[r²SCAN] AlV₆Ge (P4/mmm): bulk modulus K = 156 GPa